crystal  space group  theory  remark  density of states N(E) averaged over approximately EF ± 0.4 eV [states/eV per atom]
W2MoCrN4  P-3m1  DFT-LDA  doubtful  0.518